Calculated properties

Task: estimate the GGA-PBEsol result for a neutral Zn-on-Mg antisite (ZnMg) in ordered Mg₀.₅Zn₀.₅SiO₃ (space group R3) (periodic cell with 40 atoms).
Answer: mean outward shift of the defect site's first shell of neighbours 0.014 Å and largest shift of a host atom 0.023 Å

Task: estimate the GGA-PBEsol result for a neutral Hf-on-Ti antisite in Hf3TiN4 (space group Pm-3m) (32-atom cell).
Answer: mean outward shift of the defect site's first shell of neighbours 0.011 Å and largest shift of a host atom 0.024 Å

Q: What does GGA-PBEsol give for a neutral Ge-on-Si antisite (GeSi) in ordered Si₀.₅Ge₀.₅ (space group P6₃/mmc) (periodic cell with 32 atoms)?
A: The mean outward shift of the defect site's first shell of neighbours is 0.034 Å and the largest shift of a host atom is 0.043 Å.

Q: What does GGA-PBEsol give for a neutral Si vacancy (VSi) (next to 1 Ge, 4 Si, 4 Ta and 1 W) in Ge5 Si5 Ta2 W3 (space group Cm) (periodic cell with 45 atoms)?
A: The mean outward shift of the defect site's first shell of neighbours is 0.002 Å and the largest shift of a host atom is 0.088 Å.

Task: estimate the r²SCAN result for a neutral Si vacancy (site 5 of 7) in Si7Ge (space group Cm) (32-atom cell) (remark: doubtful: the cell, or its vacuum, may be too small for this result).
Answer: mean outward shift of the defect site's first shell of neighbours 0.206 Å and largest shift of a host atom 0.828 Å

Q: What does r²SCAN give for a neutral Cd-on-Zn antisite (CdZn) (site 2 of 2) in ordered Mg₀.₅Cd₀.₂₅Zn₀.₂₅O (space group Cm) (periodic cell with 32 atoms)?
A: The mean outward shift of the defect site's first shell of neighbours is 0.093 Å and the largest shift of a host atom is 0.104 Å.

Q: What does GGA-PBE give for a neutral Hg-on-Mg antisite (HgMg) in ordered Hg₀.₅Mg₀.₅S (space group P3m1) (periodic cell with 36 atoms)?
A: The mean outward shift of the defect site's first shell of neighbours is 0.105 Å and the largest shift of a host atom is 0.123 Å.

Task: estimate the GGA-PBEsol result for a neutral Ag-on-K antisite (AgK) in Ag1 Br2 K1 (space group P3̄m1) (periodic cell with 36 atoms).
Answer: mean outward shift of the defect site's first shell of neighbours -0.170 Å and largest shift of a host atom 0.213 Å

Task: estimate the GGA-PBE result for a neutral Ti vacancy (VTi) (site 3 of 4) in Al11 Ni1 Ti4 (space group P4mm) (periodic cell with 32 atoms).
Answer: mean outward shift of the defect site's first shell of neighbours -0.081 Å and largest shift of a host atom 0.168 Å

Q: What does GGA-PBEsol give for a neutral Co-on-Al antisite (CoAl) (site 4 of 6) in Al6 Co1 Pt3 (space group P3m1) (periodic cell with 30 atoms)?
A: The mean outward shift of the defect site's first shell of neighbours is -0.028 Å and the largest shift of a host atom is 0.074 Å.

Q: What does GGA-PBEsol give for a neutral Ge vacancy (VGe) in Ge2 Ni1 Pd2 Ru1 (space group P4̄m2) (periodic cell with 24 atoms)?
A: The mean outward shift of the defect site's first shell of neighbours is -0.065 Å and the largest shift of a host atom is 0.469 Å.

Q: What does GGA-PBEsol give for a neutral C vacancy (VC) (next to 6 Nb) in C4 Nb3 W1 (space group Pm3̄m) (periodic cell with 32 atoms)?
A: The mean outward shift of the defect site's first shell of neighbours is 0.073 Å and the largest shift of a host atom is 0.073 Å.

Q: What does GGA-PBEsol give for a neutral Si vacancy (VSi) (site 2 of 8) in Ge1 Si2 (space group Cm) (periodic cell with 36 atoms)?
A: The mean outward shift of the defect site's first shell of neighbours is -0.247 Å and the largest shift of a host atom is 0.449 Å.

Q: What does r²SCAN give for a neutral Sb vacancy (VSb) in As1 Sb1 (space group R3m) (periodic cell with 32 atoms)?
A: The mean outward shift of the defect site's first shell of neighbours is -0.014 Å and the largest shift of a host atom is 0.142 Å.

Task: estimate the GGA-PBEsol result for a neutral Ge vacancy (VGe) (site 1 of 2) in ordered Sn₀.₂₅Ge₀.₇₅O₂ (space group Cmmm) (periodic cell with 24 atoms).
Answer: mean outward shift of the defect site's first shell of neighbours 0.095 Å and largest shift of a host atom 0.175 Å

Task: estimate the GGA-PBEsol result for a neutral As vacancy (VAs) in As1 Cl2 Cs1 Sr2 (space group P6̄m2) (periodic cell with 24 atoms).
Answer: mean outward shift of the defect site's first shell of neighbours 0.066 Å and largest shift of a host atom 0.157 Å